an isolated pair of neutral Te and Pb atoms, lowest electronic state found, relative to the separate atoms / scalar-relativistic ωB97M-V (remark: not checked against measurements) / interaction energy (0.4 Å apart) 9107.9 eV / interaction energy (0.45 Å apart) 6405.1 eV / interaction energy (0.5 Å apart) 4664.3 eV / interaction energy (0.6 Å apart) 2632.9 eV / interaction energy (0.7 Å apart) 1536.5 eV / interaction energy (0.8 Å apart) 937.1 eV
P + Lu system (two neutral atoms in free space), lowest electronic state found, relative to the separated-atom limit / scalar-relativistic ωB97M-V (remark: not checked against measurements) / interaction energy (2 Å apart) -1.657 eV / interaction energy (2.2 Å apart) -2.611 eV
an isolated pair of neutral Li and Cu atoms, lowest electronic state found, relative to the separate atoms / scalar-relativistic Hartree-Fock (remark: not checked against measurements) / interaction energy (0.07 Å apart) 10675.4 eV / interaction energy (0.1 Å apart) 6258.2 eV / interaction energy (0.125 Å apart) 4374.6 eV / interaction energy (0.15 Å apart) 3198.5 eV / interaction energy (0.2 Å apart) 1839.8 eV / interaction energy (0.25 Å apart) 1126.5 eV
an isolated pair of neutral Ar and Pb atoms, lowest electronic state found, relative to the separate atoms / scalar-relativistic LDA (remark: not checked against measurements; lacks spin-orbit coupling, which matters here) / interaction energy (1.6 Å apart) 18.26 eV / interaction energy (1.8 Å apart) 8.448 eV / interaction energy (2 Å apart) 3.739 eV / interaction energy (2.2 Å apart) 1.497 eV / interaction energy (2.4 Å apart) 0.461 eV / interaction energy (2.6 Å apart) 0.015 eV